Computed values

compound & functional & remark & thermochemical threshold energy at 0 K [eV] \\
\hline
dissociative electron attachment to gas-phase CoBr(CO)3 producing CoBr(CO)2⁻ and CO & PBE0-D3(BJ)//ωB97X-D3(BJ) & not checked against measurements; a ground state's spin is unsure & -0.79 \\